Computed values

At the r2SCAN, for the best-conducting or the mean polarisation level, ScRh4Ir (space group #12) shows an energy of the first plasmon for the polarisation of highest conductivity or averaged over polarisations of 9.77 eV.
At the r2SCAN, for the best-conducting or the mean polarisation level, BaBiPo2Te (space group P4/nmm) (remark: above a zero of ε1 at 3.77 eV that is too damped to count) shows an energy of the first plasmon for the polarisation of highest conductivity or averaged over polarisations of 12.52 eV.
According to r2SCAN, for the best-conducting or the mean polarisation, KPtB (space group P-6m2) has an energy of the first plasmon for the polarisation of highest conductivity or averaged over polarisations of 2.01 eV.
At the PBEsol, for the best-conducting or the mean polarisation level, YRuP (space group #129) (wavelength: 450, thickness: 10) shows an energy of the first plasmon for the polarisation of highest conductivity or averaged over polarisations of 17.98 eV.
According to r2SCAN, for the best-conducting or the mean polarisation, Li2BaBi2 (space group I4/mmm) (wavelength: 633, thickness: 10) has an energy of the first plasmon for the polarisation of highest conductivity or averaged over polarisations of 2.02 eV.
According to r2SCAN, for the best-conducting or the mean polarisation, Th2Al2B9 (space group #139) (remark: above a zero of ε1 at 2.34 eV that is too damped to count) has an energy of the first plasmon for the polarisation of highest conductivity or averaged over polarisations of 17.45 eV.
According to r2SCAN, for the best-conducting or the mean polarisation, SrYB4 (space group P6/mmm) has an energy of the first plasmon for the polarisation of highest conductivity or averaged over polarisations of 15.77 eV.
According to r2SCAN, for the best-conducting or the mean polarisation, ZrReBe (space group Pnma) has an energy of the first plasmon for the polarisation of highest conductivity or averaged over polarisations of 20.68 eV.
According to r2SCAN, for the best-conducting or the mean polarisation, HfTiCH2 (space group P3m1) (wavelength: 633, thickness: 10) has an energy of the first plasmon for the polarisation of highest conductivity or averaged over polarisations of 21.09 eV.
At the r2SCAN, for the best-conducting or the mean polarisation level, ScTiN2 (space group Fd-3m) shows an energy of the first plasmon for the polarisation of highest conductivity or averaged over polarisations of 1.90 eV.
According to r2SCAN+rVV10, for the best-conducting or the mean polarisation, TiTe (space group P63/mmc) has an energy of the first plasmon for the polarisation of highest conductivity or averaged over polarisations of 17.97 eV.
According to r2SCAN+rVV10, for the best-conducting or the mean polarisation, Ca2PtAuAs2 (space group #187) (wavelength: 633, thickness: 10) has an energy of the first plasmon for the polarisation of highest conductivity or averaged over polarisations of 13.47 eV.
According to r2SCAN, for the best-conducting or the mean polarisation, PdAgAl4 (space group #123) has an energy of the first plasmon for the polarisation of highest conductivity or averaged over polarisations of 2.37 eV.
According to PBEsol, for the best-conducting or the mean polarisation, LiTi2B2H2 (space group #166) (wavelength: 633, thickness: 10) has an energy of the first plasmon for the polarisation of highest conductivity or averaged over polarisations of 19.53 eV.
According to r2SCAN+rVV10, for the best-conducting or the mean polarisation, TaTe4 (tantalum tetratelluride) (space group #124) has an energy of the first plasmon for the polarisation of highest conductivity or averaged over polarisations of 0.90 eV.
According to r2SCAN, for the best-conducting or the mean polarisation, Ti3Pd5 (space group #123) (remark: above a zero of ε1 at 1.42 eV that is too damped to count) has an energy of the first plasmon for the polarisation of highest conductivity or averaged over polarisations of 10.89 eV.
According to r2SCAN+rVV10, for the best-conducting or the mean polarisation, ScCuP2 (space group #129) has an energy of the first plasmon for the polarisation of highest conductivity or averaged over polarisations of 18.78 eV.
At the PBEsol, for the best-conducting or the mean polarisation level, Sc2Au (space group #62) (wavelength: 633, thickness: 10) (remark: above a zero of ε1 at 0.63 eV that is too damped to count) shows an energy of the first plasmon for the polarisation of highest conductivity or averaged over polarisations of 13.26 eV.
According to r2SCAN, for the best-conducting or the mean polarisation, PdInPb (space group #216) has an energy of the first plasmon for the polarisation of highest conductivity or averaged over polarisations of 11.97 eV.
At the r2SCAN+rVV10, for the best-conducting or the mean polarisation level, Li2SrCd2 (space group #139) (wavelength: 230, thickness: 10) shows an energy of the first plasmon for the polarisation of highest conductivity or averaged over polarisations of 7.13 eV.
At the r2SCAN+rVV10, for the best-conducting or the mean polarisation level, Y2SeI2 (space group #164) shows an energy of the first plasmon for the polarisation of highest conductivity or averaged over polarisations of 16.40 eV.
At the r2SCAN, for the best-conducting or the mean polarisation level, RuOsO2Br4 (space group #12) shows an energy of the first plasmon for the polarisation of highest conductivity or averaged over polarisations of 3.94 eV.
At the PBEsol, for the best-conducting or the mean polarisation level, ThSbTe2 (space group Cmcm) (wavelength: 800, thickness: 10) shows an energy of the first plasmon for the polarisation of highest conductivity or averaged over polarisations of 15.62 eV.
According to r2SCAN+rVV10, for the best-conducting or the mean polarisation, YBiTe6 (space group #38) has an energy of the first plasmon for the polarisation of highest conductivity or averaged over polarisations of 16.58 eV.